## β-Si3N4(0001) with 6.0 OH and 6.0 NH per nm², reaction O-H* + WF6 → O-WF5* + HF (first ligand exchange), 1.50 nm² cell
r2SCAN+rVV10 results
remark: other bonds change too
change in zero-point energy from the adsorbed initial state to the transition state: -0.12 eV

## Si0.5Ge0.5(100)-(2×1), with one H on each dimer atom, etch step (*Ge)2(*SiH)Ge• + IF5(g) → (*Ge)2(*SiH)GeF + IF4(g) (the dangling bond taking F from IF5), 1.22 nm² cell
r2SCAN+rVV10 results
remark: one random arrangement of the alloy
ΔE_ZPE, adsorbed reactant to TS: -0.06 eV
transition-state ZPVE relative to that of the separated reactants: -0.05 eV
ΔZPE for reactant adsorption: 0.01 eV